Computed values

At the PBE level, GeSi2O6 in C2, no. 5 (+1.5% uniaxial strain along [010]) shows an energy relative to the unstrained cell of 0.455 meV/atom and a uniaxial stress, positive in tension of 1.056 GPa.

At the MACE-MPA-0 (machine-learned potential) level, a sheet of SnSiS2Se2 (+6% biaxial strain in its plane) shows an energy relative to the unstrained cell of 73.79 meV/atom and a mean in-plane stress, positive in tension of 4.381 N/m.

According to PET-MAD-S 1.6 (machine-learned potential), a sheet of carbon (+1% uniaxial strain in its plane, at right angles to a shortest lattice vector) has an energy relative to the unstrained cell of 2.332 meV/atom and a uniaxial stress, positive in tension of 2.871 N/m.

According to LDA, CdSn3S2Se2 in R-3m, no. 166 (+0.5% biaxial strain in the (0001) plane) has an energy relative to the unstrained cell of 0.132 meV/atom and a mean in-plane stress, positive in tension of 0.439 GPa.

At the PBE level, CdMg3S2Se2 in Cmm2, no. 35 (+1.5% biaxial strain in the (001) plane, other dimensions held) shows an energy relative to the unstrained cell of 3.841 meV/atom and a mean in-plane stress, positive in tension of 1.550 GPa.

According to r2SCAN, LaYAl2O6 in I-42m, no. 121 (-4.5% uniaxial strain along [001], other dimensions held) has an energy relative to the unstrained cell of 29.28 meV/atom and a uniaxial stress, positive in tension of -21.04 GPa.

According to MACE-MPA-0 (machine-learned potential), a sheet of SrHfTe6 (+4% biaxial strain in its plane) has an energy relative to the unstrained cell of 29.98 meV/atom and a mean in-plane stress, positive in tension of 4.544 N/m.

At the PET-MAD-S 1.6+D3(BJ) (machine-learned potential) level, a sheet of ZrSn2S6 (+1% biaxial strain in its plane) shows an energy relative to the unstrained cell of 2.179 meV/atom and a mean in-plane stress, positive in tension of 0.879 N/m.

At the r2SCAN level, GeSiO4 in P2 (-1% uniaxial strain along [001]) shows an energy relative to the unstrained cell of 0.258 meV/atom and a uniaxial stress, positive in tension of -0.629 GPa.

At the r2SCAN level, CoPt2NiSi4 in Pm, no. 6 (-2% biaxial strain in the (010) plane) shows an energy relative to the unstrained cell of 7.966 meV/atom and a mean in-plane stress, positive in tension of -5.045 GPa.

According to MACE-MPA-0+D3(BJ) (machine-learned potential), BiSbTe2 in P3m1, no. 156 (-1.2% biaxial strain in the (0001) plane) has an energy relative to the unstrained cell of 1.501 meV/atom and a mean in-plane stress, positive in tension of -0.619 GPa.

At the PET-OMat-S (machine-learned potential) level, FeCoB in Ima2, no. 46 (-3% biaxial strain in the (001) plane, other dimensions held) shows an energy relative to the unstrained cell of 27.56 meV/atom and a mean in-plane stress, positive in tension of -17.31 GPa.